Computed values

RuS2 in No. 58
functional: r²SCAN+D3(BJ)
energy relative to the pyrite structure: 37.91 meV/atom